| formula | system | functional | d_min(Zn-Mo) [Å] | q_Bader(Zn solute) [e] | segregation-induced normal expansion of the grain boundary, relative to the undecorated boundary [Å] |
|---|---|---|---|---|---|
| Zn impurity at the bcc Mo Σ9 (114)[1-10] symmetric tilt GB | substituting for Mo, 4.75 solute atoms per nm² | DFT-r2SCAN | 2.56 | -0.44 | -0.21 |